Crystal, Space group, System, Theory, Remark, Calculated E_gap [eV]
SnSTe, C2/m, -, hybrid DFT (HSE06), -, 0.0
MoV2O8, Cmm2, -2.25% [010] uniaxial strain, HSE12, -, 2.8
RuSeF, P3m1, at the lattice parameters of RuSF, DFT (r2SCAN), doubtful: the gap is so narrow that the bands may be crossed or inverted, 0.1
B5P3BiSb, R3m, -, DFT (PBEsol), -, 0.0